Calculated properties

At the G0W0@ωB97X-D3(BJ)//ωB97X-D3(BJ) level, gaseous ZnCpEt (name: (cyclopentadienyl)(ethyl)zinc) (remark: not checked against measurements) shows an electron binding energy of occupied level 2, numbered downward from the highest with degenerate levels taken together of 9.4 eV, an electron binding energy of occupied level 3, numbered downward from the highest with degenerate levels taken together of 12.1 eV, an electron binding energy of occupied level 4, numbered downward from the highest with degenerate levels taken together of 12.5 eV, an electron binding energy of occupied level 5, numbered downward from the highest with degenerate levels taken together of 13.1 eV, an electron binding energy of occupied level 6, numbered downward from the highest with degenerate levels taken together of 13.8 eV and an electron binding energy of occupied level 7, numbered downward from the highest with degenerate levels taken together of 14.0 eV.
At the G0W0@ωB97X-D3(BJ)//ωB97X-D3(BJ) level, gaseous GaF2(NH2) (name: amidodifluorogallium) (remark: not checked against measurements) shows an electron binding energy of occupied level 2, numbered downward from the highest with degenerate levels taken together of 14.2 eV, an electron binding energy of occupied level 3, numbered downward from the highest with degenerate levels taken together of 14.5 eV, an electron binding energy of occupied level 4, numbered downward from the highest with degenerate levels taken together of 14.9 eV, an electron binding energy of occupied level 5, numbered downward from the highest with degenerate levels taken together of 15.3 eV, an electron binding energy of occupied level 6, numbered downward from the highest with degenerate levels taken together of 15.5 eV and an electron binding energy of occupied level 7, numbered downward from the highest with degenerate levels taken together of 17.4 eV.
According to G0W0@ωB97X-D3(BJ)//ωB97X-D3(BJ), gaseous AlCl2(OCH2CF3) (name: dichloro(2,2,2-trifluoroethoxo)aluminium) (remark: not checked against measurements) has an electron binding energy of occupied level 2, numbered downward from the highest with degenerate levels taken together of 12.1 eV, an electron binding energy of occupied level 3, numbered downward from the highest with degenerate levels taken together of 12.3 eV, an electron binding energy of occupied level 4, numbered downward from the highest with degenerate levels taken together of 12.5 eV, an electron binding energy of occupied level 5, numbered downward from the highest with degenerate levels taken together of 12.7 eV, an electron binding energy of occupied level 6, numbered downward from the highest with degenerate levels taken together of 13.6 eV and an electron binding energy of occupied level 7, numbered downward from the highest with degenerate levels taken together of 14.6 eV.